DFT results

[r2SCAN] hexagonal yttrium hafnium platinum silicide YHfPt4Si2 (#187): ρ = 13.31 g/cm³, mean nearest-neighbour distance = 2.619 Å, length of lattice vector a = 4.219 Å, c = 8.933 Å, average Si-site bond length (6 nearest neighbors) = 2.544 Å
[r2SCAN] tetragonal Au-Pd-Cu-In compound Au2PdCuIn2 (#115): ρ = 10.96 g/cm³, mean nearest-neighbour distance = 2.735 Å, length of lattice vector a = 3.899 Å, c = 7.909 Å, average Pd-site bond length (8 nearest neighbors) = 2.793 Å
[HSE06] Sr2Ca2Mg2SbAsP2 (Cm): ρ = 3.491 g/cm³, mean nearest-neighbour distance = 2.831 Å, length of lattice vector a = 17.37 Å, b-axis length = 4.412 Å, c = 6.985 Å, β (conventional cell) = 90.25 deg
[r2SCAN] rhombohedral As1 B4 In3 P6 (#160): ρ = 4.398 g/cm³, mean nearest-neighbour distance = 2.119 Å, length of lattice vector a = 3.617 Å, c = 64.84 Å, average B-site bond length (4 nearest neighbors) = 2.122 Å